With DFT (LDA), we obtain for rhombohedral Cr2Mn3Ti3 (space group R-3m) (remark: doubtful: it includes the strain energy of another functional's geometry) a ΔE_mix vs. Im-3m Ti3Cr5 and Im-3m Ti3Mn5 of -66.08 meV atom⁻¹.